Q: What does PBE+D3(BJ) give for NbWS2Se2 (P-6m2) (+3% axial strain along [0001] at fixed cross-section)?
A: The density of states within about 0.2 eV of the Fermi energy is 0.482 states/eV per atom, the ΔE vs. the undeformed cell is 2.682 meV atom⁻¹ and the uniaxial stress σ (positive in tension) is 1.572 GPa.